With vdW-DF2, we obtain for monoclinic Zn5Au2Ir [C2/m] a D(E) averaged from about 0.4 eV below to about 0.4 eV above EF of 0.287 states/eV per atom.
With vdW-DF2, we obtain for neutral calcium on the antimony site (site 2 of 4) in triclinic CaSb2S4 [P1] (supercell size: 28 atoms) a theoretical widest gap in the density of states around EF of 1.484 eV and a theoretical energy gap between occupied and unoccupied states of 0.000 eV.
With HSE06, we obtain for a film, in (001) orientation, of Bi2SnBa (around 9 Å in thickness, indices relative to the ordered structure's axes, outermost Bi exchanged for As) a theoretical bandgap of 0.00 eV.
With DD-r2SCANH+SOC, we obtain for rhombohedral AgNCO [R-3] a theoretical widest gap in the density of states around EF of 5.684 eV and a theoretical energy gap between occupied and unoccupied states of 5.684 eV.
With r2SCAN, we obtain for monoclinic ZnAs4 [P21/c] a V/N of 22.0 A^3/atom.
Calculations on the tetragonal Cu4Ni4Pd (001) surface [I4/mmm] (7.1 Å slab) with PBEsol yield a surface energy of 2.18 J/m².
Calculations on the orthorhombic CdBa2P2 (110) surface [Cmc21] (12.9 Å slab) with PBEsol yield an ionization potential (IP) of 2.61 eV.
With PBEsol, we obtain for cubic SnCr4S8 [F-43m] a net magnetic moment μ of 0.88 μB/atom.
Calculations on the orthorhombic AlNiIrY2 (100) surface [Imm2] (6.2 Å slab) with r2SCAN yield a D(E) averaged from about 0.2 eV below to about 0.2 eV above EF of 0.627 states/eV per atom.
With r2SCAN, we obtain for the (010) surface of Be2HgZnS4 [Cm] (3.7 Å film) an electron affinity of 3.39 eV.
With r2SCAN+D3(BJ), we obtain for a sheet of WMo3ReS10 [Cm] (1 layer) an enthalpy of formation of -0.84 eV per atom.
Calculations on tetragonal Al4InAg3La2 [P-4m2] with HSE06 yield a D(E) averaged from about 0.4 eV below to about 0.4 eV above EF of 0.378 states/eV per atom.
With HSE06, we obtain for the orthorhombic Ga2PdLaSi (100) surface [Imm2] (6.3 Å slab) a vacuum work function of 3.97 eV.
With r2SCAN, we obtain for rhombohedral GaBiO3 [R-3] a theoretical smallest direct gap of 3.634 eV.
With PBEsol, we obtain for Mg4Zn3NiO8 [P3m1] (remark: doubtful: the cell and its end members may not have kept one structure) an excess enthalpy over a mechanical mixture of P3m1 MgZnO2 and P3m1 MgNiO2 of 44.79 meV per atom.
With HSE06, we obtain for the monoclinic HgRbSbSe3 (001) surface [P21/c] (12.6 Å slab) an ionization potential (IP) of 4.68 eV.
Calculations on tetragonal Pt5V4Nb [P4/mmm] with HSE06 yield a theoretical bandgap of 0.00 eV.
With HSE06+D3(BJ), we obtain for selenium-site lithium (site 1 of 2) in 2H ε-GaSe (substituted fraction x = 1/16) (remark: doubtful: it includes the strain energy of another functional's geometry) an energy of substitution of 2.33 eV.
With r2SCAN, we obtain for AgAu3Sn4Sb4 [P-43m] a highest phonon frequency at q = 0 for the cell used in the calculation of 112.5 1/cm and an excess enthalpy over a mechanical mixture of F-43m AgSnSb and F-43m AuSnSb of 0.265 meV per atom.
With MACE-MPA-0 (machine-learned potential), we obtain for a neutral arsenic vacancy defect in rhombohedral B4P2AsSb [R3m] (72-atom cell, μi = μi(pure element)) a defect formation energy of 3.47 eV.
With r2SCAN+D3(BJ), we obtain for trigonal Mg2SeI2 [P-3m1] a GH of 15.26 GPa, an E_Hill of 38.18 GPa, an elastic constant C11 of 75.12 GPa, an elastic constant C12 of 19.89 GPa, an elastic constant C13 of 7.92 GPa and an elastic constant C33 of 32.20 GPa.
Calculations on the hexagonal Pd2YSi (10-10) surface [P63/mmc] (11.0 Å slab) with PBEsol yield a vacuum work function of 3.52 eV.
Calculations on the monoclinic Ga2Mn2Sc2C (100) surface [C2/m] (8.7 Å slab) with r2SCAN yield a net magnetic moment μ of 0.83 μB/atom.
Calculations on tetragonal Fe9Se4S4 [I4/mmm] with SevenNet-l3i5 (machine-learned potential) (remark: doubtful: the cell and its end members may not have kept one structure) yield an excess enthalpy over a mechanical mixture of Fm-3m Fe9Se8 and Fm-3m Fe9S8 of -0.735 meV per atom.